| formula | system | method | remark | thermodynamic transition level ε(+1/0) relative to the β-Ga$_{2}$O$_{3}$ VBM [eV] | thermodynamic transition level ε(+1/-1) relative to the β-Ga$_{2}$O$_{3}$ VBM [eV] |
|---|---|---|---|---|---|
| interstitial H near the interface of amorphous Al2O3 on β-Ga2O3(-201) | 1.2 Å into the amorphous Al2O3 from interface 2, bonded to 1 O at charge +1, bonded to 1 Ga at charge -1 | r2SCAN meta-GGA | one site in one model; one charge is only metastable; the same calculation in HSE06 missed its lab check | 4.76 | 3.09 |